DFT results

Q: What does GGA-PBEsol give for La3BiO6 [R-3]?
A: The mean clamped-ion dielectric constant is 4.880, the directionally averaged long-wavelength refractive index is 2.209 and the birefringence n_∥ − n_⊥ relative to the optic axis is -0.058.

Q: What does MACE-MPA-0 (machine-learned potential) give for BNiRh2Sc [P4/mmm] (under biaxial strain of +1.5% in the (110) plane)?
A: The lowest optical-branch frequency at the BZ center (negative for an imaginary mode) is 81.21 cm⁻¹.

Task: estimate the HSEsol result for AgAu2LaZn2 [P-3m1] (using the SrAu2AgZn2 cell parameters).
Answer: average DOS within approximately ±0.2 eV of the Fermi level 0.515 states/eV per atom

Q: What does rev-vdW-DF2 give for Hf3IrZr2 [R-3m]?
A: The theoretical band gap is 0.00 eV.

Task: estimate the GGA-PBEsol result for CsNaS [P-6m2].
Answer: bulk modulus B 21 GPa

Task: estimate the HSE result for LiZrIrGe [F-43m] (remark: without LO-TO splitting).
Answer: highest phonon wavenumber at q = 0 (without LO–TO splitting) 401 cm⁻¹

Q: What does GGA-PBEsol give for Cu2SiTe3 [Cmc2_1]?
A: The Hill shear modulus is 27.21 GPa, the Young's modulus (Voigt–Reuss–Hill average) is 71.11 GPa, the VRH Poisson's ratio is 0.307, the longitudinal wave speed c_L in a polycrystal is 4.076 km/s and the transverse elastic wave velocity in the polycrystal is 2.153 km/s.

Q: What does HSE give for AlGa2Pd2Y [P-3m1] (remark: doubtful: it includes the strain energy of another functional's geometry)?
A: The E_form is -0.88 eV per atom.

Task: estimate the rev-vdW-DF2 result for 1T-PdSe2 [P-3m1] (at 15 GPa).
Answer: average DOS within approximately ±0.2 eV of the Fermi level 0.419 states/eV per atom and Fermi-surface average of v_F 6.214 10⁵ m/s

Q: What does GGA-PBEsol give for Br2CoF2K2 [C2/m] (under biaxial strain of +1% in the (001) plane) (remark: doubtful: the cell isn't fully relaxed)?
A: The atomic volume is 22.3 Å³ per atom.

Q: What does HSE03 give for Pt3W [Pm-3m] (remark: without LO-TO splitting)?
A: The highest phonon wavenumber at q = 0 (without LO–TO splitting) is 163 cm⁻¹.

Task: estimate the r²SCAN result for MoN2Nb [Pmc2_1].
Answer: average DOS within approximately ±0.2 eV of the Fermi level 0.402 states/eV per atom